Calculated properties

Ta3MnRh4 [I4/mmm, tetragonal] / MS1 / ΔEf: -0.49 eV atom⁻¹
In5GaAs2P2Sb2 [C2, monoclinic] / WC (remark: doubtful: it includes the strain energy of another functional's geometry) / ΔEf: -0.14 eV atom⁻¹